Al(C2H5)2(ads) on RuAl(110) with Al/Ru termination was studied in rev-vdW-DF2, where its d_min(Al–Ru), adsorbate Al to surface Ru equals 2.45 Å, its shortest bond from adsorbate Al to surface Al equals 2.88 Å, its d_min(C–Ru), adsorbate C to surface Ru equals 2.35 Å, its longest Al-C bond length in the adsorbate equals 2.20 Å and its longest C-C bond length in the adsorbate equals 1.54 Å.